The (100) surface of MoAl₄ intermetallic (space group I4/m, #87) (9.8-Å-thick slab) was studied in SevenNet-0 (machine-learned potential), where its surface energy equals 1.45 J/m2.